First-principles data

the reaction HCOOH* → COOH* + H* on Ru(0001) precovered with 1.3 cod per nm², 1.59 nm² cell, cod: 1,5-cyclooctadiene | RPBE//rev-vdW-DF2 (remark: any barrier to entering the layer is left out) | Ea,app (from the gas-phase reactant): 0.48 eV